## amorphous TiO₂ surface with an OH density of 4.1 nm⁻², reaction C4H12NSi* + H2 → C4H13NSi + H* at a full inhibitor layer of bis(dimethylamino)dimethylsilane (bound by SiMe2(NMe2)2 + H* → SiC4H12N* + C2H7N; 2.0 per nm²), 1.46 nm² cell
r2SCAN+rVV10 results
remark: this method missed its lab check on layers' densities and losses; one patch of a glass that a learned potential made; the saddle covers only part of the step
energy barrier with respect to the adsorbed state: 2.09 eV
apparent barrier (transition state vs. separated reactants): 2.02 eV

## B2 ruthenium monoaluminide in Pm-3m, magnesium-on-aluminum substitution (Mg_Al)
PBEsol results
remark: not checked against measurements
V_rel: 2.9 Å³
slope of the defect formation energy versus biaxial strain in the (001) plane (tensile positive): -41 meV/%
strain derivative of the defect formation energy under uniaxial tension along [100]: -14 meV/%

## layered hexagonal (held flat) AlN with Sc on 16.7% of the cation sites, clamped to the wurtzite phase's (0001) plane at +3% biaxial strain, one quasi-random Al40Sc8N48 cell
r2SCAN+rVV10 results
average Bader charge of Al: 2.52 e
average Bader charge of Sc: 1.87 e
average Bader charge of N: -2.41 e

## bare Pt(111), reaction aniline → C6H6N* + H* (by C-H scission), 1.07 nm² cell
optB88-vdW//r2SCAN+rVV10 results
remark: not checked against measurements; its electronic state is in doubt
energy of the adsorbed products relative to the separated reactants, with surface annealing: -0.99 eV

## BaRu₂P₂ in I4/mmm, r2SCAN structure
r2SCAN + Boltzmann transport with a constant relaxation time results
remark: this method missed its lab check on Hall coefficients for a constant mean free path
initial slope dρ_H/dB of the ordinary Hall resistivity for B ∥ a at 295 K (negative if electron-like): 4.42 ×10⁻¹⁰ m³/C
RH (ordinary, B → 0, B ∥ c, T = 295 K, negative if electron-like): -6.32 ×10⁻¹⁰ m³/C
ordinary RH at 295 K (low-field limit, directional average, negative if electron-like): 0.838 ×10⁻¹⁰ m³/C

## antipolar orthorhombic HfO₂ (space group Pbca) in which aluminum substitutes for 3.12% of the cations and fluorine for 1.56% of the anions, stress-free, one quasi-random Hf31AlO63F cell
r2SCAN+rVV10 results
effective coordination number around F: 2.6
average bond length of F: 2.216 Å

## the gas-phase dissociative electron attachment e⁻ + SiFClBrI → SiFClI + Br⁻
ωB97M-V//ωB97X-D3(BJ) results
remark: not checked against measurements
thermodynamic threshold energy at 0 K: 0.67 eV

## one V atom on a free-standing graphene membrane from which one C atom has been removed
rev-vdW-DF2 on r2SCAN+rVV10 geometries results
remark: not checked against measurements; leaving the opening costs more
trans-sheet penetration energy barrier measured from the as-landed position: 3.14 eV

## ionizing electron–WCl₅(NH₂) collision producing WCl₅ + NH₂⁺ + 2e in the gas phase
r2SCAN-D4//ωB97X-D3(BJ) results
remark: not checked against measurements
thermodynamic threshold energy at 0 K: 13.47 eV

## an O vacancy near the interface of HfO2/SiO2 on Si(001), 0.1 Å into the amorphous SiO2 from interface 1, the upper (001) face of Si against SiO2, at a site bonded to 2 Si
HSE06 results
remark: one site in one model; one charge is only metastable; this method missed its lab check
(-1/-2) charge transition level above the Si VBM: 1.50 eV
Ec − E(-1/-2), Si: -0.38 eV
ε(-1/-2) − E_VBM, a-SiO₂: 5.45 eV
trap depth below the conduction band of amorphous SiO₂, -1/-2 transition: 2.02 eV
ε(-1/-2) − E_VBM, a-HfO₂: 4.70 eV
trap depth below the conduction band of amorphous HfO₂, -1/-2 transition: 0.85 eV

## dried amorphous SiO2, with strained, exposed Si and 1.4 free OH per nm², reaction O-H* + Ru(tmm)(CO)3 → O-Ru(CO)3(tmm·H)* (Ru(tmm)(CO)3 = tricarbonyl(trimethylenemethane)ruthenium) at a full inhibitor layer of aniline (bound by aniline → C6H6N* + H*; 1.4 per nm²), less one molecule per cell,, 1.45 nm² cell
r2SCAN+rVV10 results
remark: one patch of a glass that a learned potential made; the slab has a lower form
transition-state Bader charge of the reacting O atom: -1.48 e
transition-state Bader charge of the reacting H atom: 0.60 e
transition-state Bader charge of the reacting Ru atom: 0.94 e
transition-state Bader charge of the reacting C atom: -0.18 e

## a-InGaZnO₄, O atom (bonded to 1 In, 1 Ga and 1 Zn; 2.98 Å from the defect) at an O vacancy (charge 0; the missing O was bonded to 2 In, 1 Ga and 1 Zn; nearest metals Ga at 1.4 Å, In at 2.0 Å, Zn at 2.5 Å, In at 2.7 Å and Zn at 3.2 Å)
r2SCAN results
remark: not checked against measurements; a learned potential made the glass; with the core hole its sign may differ
O 1s binding energy shift in the initial-state approximation, relative to the O mean in the pristine film: -0.19 eV
O 1s BE shift (initial state only, same atom, defective minus pristine): -0.04 eV

## Ir(111), with a quarter layer of O in fcc hollows (2×2), N atom (bonded to O of the surface) of reacted NF3 (split into NO (with O from the slab, with no bond to the surface) and 3 × F (on Ir)), coverage 0.98 per nm²
PBEsol ΔSCF on r2SCAN+rVV10 geometries results
remark: not checked against measurements; other products may be lower
EB(N 1s) + Φ(adsorbate-free surface) − EB(N 1s of N bonded to 3 F in gas-phase NF₃): -7.69 eV

## amorphous Al2O3 with 7.2 OH per nm², reaction O-H* + HfCp(OMe)3 → O-Hf(OMe)3* + CpH (HfCp(OMe)3 = (cyclopentadienyl)trimethoxohafnium), 1.11 nm² cell, gas at 10 Pa
transition-state theory on rev-vdW-DF2//r2SCAN+rVV10 results
remark: this method missed its lab check on sticking probabilities; a higher saddle may lie on the way; a lower path may exist; crowded by its periodic images; one patch of a glass that a learned potential made; other bonds change too; the slab has a lower form; with estimated vibrations
common logarithm of the net per-site reaction rate in s⁻¹ at 150 °C, competition from other reactions ignored: 0.2
common logarithm of the net per-site reaction rate in s⁻¹ at 250 °C, competition from other reactions ignored: -0.9
common logarithm of the net per-site reaction rate in s⁻¹ at 350 °C, competition from other reactions ignored: -1.7
common logarithm of the net per-site reaction rate in s⁻¹ at 450 °C, competition from other reactions ignored: -2.2

## C in Fd-3m, H migration by the interstitial mechanism, path: the lowest for long-range travel, charge -1
r2SCAN results
remark: this method missed its lab check
migration energy Em at ΔV/V0 = -1.5% (hydrostatic): 2.444 eV
migration energy Em at ΔV/V0 = +1.5% (hydrostatic): 2.481 eV
activation energy for migration in the most favorable orientation, (001) biaxial strain of -2%: 2.225 eV
activation energy for migration in the most favorable orientation, (001) biaxial strain of +2%: 2.394 eV
lowest migration barrier over all orientations with uniaxial stress along [110] giving -1% strain: 2.486 eV
lowest migration barrier over all orientations with uniaxial stress along [110] giving +1% strain: 2.457 eV

## an isolated pair of neutral Ar and Ti atoms, lowest electronic state found
scalar-relativistic r2SCAN results
highest occupied one-electron energy level at an internuclear separation of 0.5 Å: -5.30 eV
highest occupied one-electron energy level at an internuclear separation of 0.6 Å: -5.32 eV
highest occupied one-electron energy level at an internuclear separation of 0.7 Å: -5.67 eV
highest occupied one-electron energy level at an internuclear separation of 0.8 Å: -4.60 eV
highest occupied one-electron energy level at an internuclear separation of 0.9 Å: -4.43 eV
highest occupied one-electron energy level at an internuclear separation of 1 Å: -4.19 eV

## a-InGaZnO (In:Ga:Zn = 10:1:1), O atom (bonded to 3 In and 1 Zn; 3.47 Å from the defect) at an O vacancy (charge 0; the missing O was bonded to 3 In; nearest metals In at 1.8 Å, In at 1.8 Å, In at 3.0 Å, In at 3.2 Å and In at 3.5 Å)
r2SCAN results
remark: not checked against measurements; a learned potential made the glass; with the core hole its sign may differ
O 1s binding energy shift in the initial-state approximation, relative to the O mean in the pristine film: -0.30 eV
O 1s BE shift (initial state only, same atom, defective minus pristine): -0.16 eV

## an isolated pair of neutral S and Sn atoms, lowest electronic state found, head-on collision, by centre-of-mass energy
scalar-relativistic ωB97M-V results
remark: not checked against measurements
minimum approach distance at an energy of 1000 eV: 0.572 Å
minimum approach distance at an energy of 3000 eV: 0.3862 Å

## slab model of the tetragonal ZrO₂ (101) surface (P42/nmc, free-standing, 5 cation layers), indexed on a 3.6 × 3.6 × 5.2 Å cell, with 4 H2O taken up on each face per 45 Å² cell
one-shot HSE06 on r2SCAN+rVV10 orbitals and geometries results
remark: not checked against measurements
E − E_ref (ref.: bulk monoclinic P21/c with isolated H₂O at 0 K): 46.9 meV per cation
bulk energy of the parent phase with respect to monoclinic P21/c bulk: 96.6 meV per cation

## MeOH adsorbed on bare β-Mo2N(001), coverage 0.69 per nm², intact
rev-vdW-DF2 results
remark: the same calculation in r2SCAN+rVV10 missed its lab check; the surface is metastable, as it has a lower form
electronic adsorption energy ΔE_ads, exothermic negative: -0.95 eV

## amorphous HfO₂ surface with an OH density of 6.7 nm⁻², dimethylbis(methylcyclopentadienyl)hafnium adsorbed on a full inhibitor layer of aniline (bound by aniline + OH* → C6H6N* + H2O; 4.2 per nm²), less one molecule per cell,, 1.19 nm² cell, gas at 10 Pa
transition-state theory on ωB97M-V//r2SCAN+rVV10 results
remark: not checked against measurements; one patch of a glass that a learned potential made; with estimated vibrations
log10(θ) at adsorption-desorption equilibrium for the intact molecule, 250 °C, reactions ignored: -5.9

## ZrO₂ with tantalum on 12.5% of its cation sites and charge-compensating vacancies on 3.12% of its cation sites, in the polar orthorhombic Pca2_1 phase, stress-free, one quasi-random Zr27Ta4O64 cell, uniform polarization reversal through the tetragonal structure
r2SCAN+rVV10 results
mean anion displacement relative to the cations: 0.588 Å
Z* of an anion averaged over its travel: -1.96 e

## LN (LiNbO₃) in R3c, LiNbO3-type structure, in compression along [10-10], other stresses relaxed
r2SCAN results
length of the most stretched Li–O bond at 10% compressive strain: 2.052 Å
length of the most stretched Li–O bond at 12% compressive strain: 2.071 Å
length of the most stretched Li–O bond at 14% compressive strain: 2.098 Å
length of the most stretched Li–O bond at 16% compressive strain: 2.138 Å

## the reactant complex of the gas-phase insertion Al(CH3)2Cl + SiF2 → Al(SiF2CH3)(CH3)Cl, singlet
PBE0-D3(BJ)//ωB97X-D3(BJ) results
remark: not checked against measurements
enthalpy relative to the separated reactants at 298 K: -82.1 kJ/mol